Computed values

Ag$_2$Sn in Cmcm, cell parameters taken from Ag$_2$Al by PBEsol -> electronic density of states near the Fermi level (within about 0.2 eV) 0.220 states/eV per atom, arithmetic mean of the Voigt and Reuss shear moduli 46.23 GPa, aggregate Young's modulus Y (VRH) 129.2 GPa, Voigt-Reuss-Hill Poisson ratio ν$_{VRH}$ 0.398, longitudinal acoustic velocity (polycrystalline average) 4.855 km s⁻¹, polycrystalline shear wave velocity 2.002 km s⁻¹
V$_3$W$_5$ in Im$\bar{3}$m, +2.4% axial strain along [111] at fixed cross-section by MS-B86bl -> electronic density of states near the Fermi level (within about 0.2 eV) 0.573 states/eV per atom
Ti$_2$GaC MAX phase in P6$_3$/mmc by PBEsol -> electronic density of states near the Fermi level (within about 0.2 eV) 0.334 states/eV per atom
Cd$_3$Sn$_2$Se$_2$Te$_3$ in C2/m, +1.5% biaxial strain parallel to (001) by r2SCAN -> electronic density of states near the Fermi level (within about 0.2 eV) 0.066 states/eV per atom, strain energy per atom 2.896 meV per atom, average in-plane stress (tensile positive) 1.081 GPa
Fe$_3$Pt$_4$Cu in P4/mmm by LDA -> electronic density of states near the Fermi level (within about 0.2 eV) 0.689 states/eV per atom, spin polarization near E$_F$ -21.23 %, max. atomic spin moment m$_s$ 2.732 Bohr magnetons
TaTi$_3$C$_2$Ge$_2$ in Pmm2, -0.8% axial strain in the [001] direction by PBEsol (remark: doubtful: the average over energy may be far from the value at the Fermi level itself, and can even change the other way) -> electronic density of states near the Fermi level (within about 0.2 eV) 0.557 states/eV per atom
SrLi$_4$Ge$_3$ in P4/mmm, cell parameters taken from SrMg$_4$Ge$_3$ by LDA -> electronic density of states near the Fermi level (within about 0.2 eV) 0.500 states/eV per atom
In$_5$N$_3$As$_2$ in I4/mmm, under 3 GPa by r2SCAN (remark: doubtful: the k-mesh, or the interpolation on it, may be too coarse) -> electronic density of states near the Fermi level (within about 0.2 eV) 0.349 states/eV per atom
Pt$_3$In in I4/mmm, +1.6% axial strain in the [110] direction by LDA -> electronic density of states near the Fermi level (within about 0.2 eV) 0.849 states/eV per atom, mean Fermi speed 3.355 10⁵ m/s, strain energy per atom 1.724 meV per atom, axial stress under uniaxial loading (tensile positive) 1.953 GPa
LiNi$_5$ in Cmmm by PBEsol+SOC -> electronic density of states near the Fermi level (within about 0.2 eV) 1.264 states/eV per atom, max. atomic spin moment m$_s$ 0.533 Bohr magnetons, largest absolute orbital contribution to an atom's magnetic moment 0.052 Bohr magnetons
SrNbF$_6$ in Fm$\bar{3}$m, -1.2% axial strain in the [110] direction by PBEsol -> electronic density of states near the Fermi level (within about 0.2 eV) 1.738 states/eV per atom, strain energy per atom 0.442 meV per atom, axial stress under uniaxial loading (tensile positive) -0.285 GPa
MoAu2 in P6/mmm by r2SCAN -> electronic density of states near the Fermi level (within about 0.2 eV) 0.812 states/eV per atom, mean Fermi speed 3.559 10⁵ m/s, spin polarization near E$_F$ 63.68 %, max. atomic spin moment m$_s$ 0.802 Bohr magnetons
GdPdAl in P$\bar{6}$2m by r2SCAN -> electronic density of states near the Fermi level (within about 0.2 eV) 0.620 states/eV per atom, spin polarization near E$_F$ 8.17 %, arithmetic mean of the Voigt and Reuss shear moduli 35.64 GPa, aggregate Young's modulus Y (VRH) 95.22 GPa, elastic stiffness constant C$_{11}$ 130.8 GPa, elastic stiffness constant C$_{12}$ 65.33 GPa
Sc$_4$RhCo$_2$Ag in R$\bar{3}$m by HSE06 (remark: doubtful: a missing or small moment may come from starting with too little spin, or none) -> electronic density of states near the Fermi level (within about 0.2 eV) 0.506 states/eV per atom
PtWTe$_4$ in R$\bar{3}$m by OFR2 -> electronic density of states near the Fermi level (within about 0.2 eV) 0.365 states/eV per atom
LaZrN$_2$ in R$\bar{3}$m, +2.25% biaxial strain in (0001), no Poisson relaxation by rev-vdW-DF2 -> electronic density of states near the Fermi level (within about 0.2 eV) 0.280 states/eV per atom, mean Fermi speed 7.145 10⁵ m/s, strain energy per atom 17.39 meV per atom, average in-plane stress (tensile positive) 8.302 GPa